Pt2Zn4GaSi (P-6) was studied in hybrid DFT (HSE06), where its theoretical band gap equals 0.00 eV. AuAlOSe (#129) was studied in DFT (r2SCAN), where its theoretical band gap equals 0.00 eV. CaSiOSe2 (#19) was studied in vdW-DF-cx, where its theoretical band gap equals 3.51 eV. Within DFT (PBEsol), Zr6MnAu intermetallic (#65) is found to have a theoretical band gap of 0.00 eV. Within WC, Tl3SbBr6 (#225) is found to have a theoretical band gap of 0.42 eV. Within DFT (PBEsol), ordered YTa0.5Nb0.5Sn (#115) (+3% shear, axes [110] and [001]) is found to have a theoretical band gap of 0.00 eV. Ba2TlSbO6 (#123) (P4/mmm ordering, 33% unlike pairs) was studied in hybrid DFT (HSE06), where its theoretical band gap equals 0.00 eV. Within DFT (r2SCAN), Ta2NbMo3 intermetallic (#139) (-0.75% (001) biaxial strain) is found to have a theoretical band gap of 0.00 eV. cobalt diselenide (CoSe2) (#12) was studied in HISS, where its theoretical band gap equals 0.00 eV. Measurements on CoSe2 (pyrite, Pa-3) find a band gap of 0 eV (a metal, no gap). Within hybrid DFT (HSE06), In4SbAs3Ge4S4 (#160) (using the In4SbAs3Sn4S4 cell parameters) is found to have a theoretical band gap of 0.00 eV. Within r2SCAN+rVV10, FeV2Si2 (P4/mbm) is found to have a theoretical band gap of 0.00 eV. strontium tin selenide (SrSn2Se3) (#71) (uniaxially strained by -1.2% along [010]) was studied in HSE03, where its theoretical band gap equals 0.85 eV. SrMgSi (Pnma) (+2% uniaxial strain along [100]) was studied in hybrid DFT (HSE06), where its theoretical band gap equals 0.44 eV. Within hybrid DFT (HSE06), Cd4PbS3Te2 (#8) is found to have a theoretical band gap of 1.90 eV. Within HSEsol, PtIn4 intermetallic (#229) is found to have a theoretical band gap of 0.00 eV. Within hybrid DFT (HSE06), ordered InZrSe1.5S1.5 (#6) (+2% (001) biaxial strain) is found to have a theoretical band gap of 0.00 eV. sodium gallium telluride (NaGaTe2) (#115) was studied in DFT (PBEsol), where its theoretical band gap equals 0.26 eV. Within DFT (r2SCAN), LaPtPdIn2 intermetallic (#129) (+2.25% shear, axes [110] and [001]) (remark: doubtful: it relaxed to a cell whose proportions differ from the given one's by over 8%) is found to have a theoretical band gap of 0.00 eV. Sr3HfGeO7 (#107) was studied in DFT (r2SCAN), where its theoretical band gap equals 3.33 eV. Within DFT (PBEsol), Hf2Pt2Co2ZnGa (#115) (pressure: 4.5 GPa) is found to have a theoretical band gap of 0.00 eV. Within hybrid DFT (HSE06), ordered Sc3Sn0.5Ge0.5Te2 (#12) is found to have a theoretical band gap of 0.00 eV. hafnium platinum silicide (Hf2PtSi2) (#12) was studied in r2SCAN+rVV10, where its theoretical band gap equals 0.00 eV. C6I6 (P21/c) was studied in OFR2, where its theoretical band gap equals 1.25 eV. TaRuNi4 intermetallic (#216) was studied in PBEsol+DMFT, where its theoretical band gap equals 0.00 eV. CH3N3O2Se (#2) (using the CH3N3O2S cell parameters) was studied in DFT (LDA), where its theoretical band gap equals 3.54 eV. potassium magnesium bismuth bromide (KMgBiBr6) (#149) (pressure: 3 GPa) was studied in DFT (r2SCAN), where its theoretical band gap equals 3.78 eV. Within DFT (r2SCAN), Ni4Au5 (I4/mmm) is found to have a theoretical band gap of 0.00 eV. Cs2MoI6 (P-3m1) (on the lattice of Cs2UI6) was studied in SOGGA11, where its theoretical band gap equals 0.00 eV. Within rev-vdW-DF2, ordered FeS0.5Te0.125Se0.375 (#107) (+3.6% axial strain along [100] at fixed cross-section) is found to have a theoretical band gap of 0.00 eV. Within hybrid DFT (HSE06), ordered CaAl1.5Ga2.5 (#3) is found to have a theoretical band gap of 0.00 eV. Within hybrid DFT (HSE06), silver pyrosilicate (Ag6Si2O7) (#13) (remark: doubtful: the cell may not be fully relaxed) is found to have a theoretical band gap of 1.37 eV. InAl6BN8 (P3m1) was studied in SCAN, where its theoretical band gap equals 1.74 eV.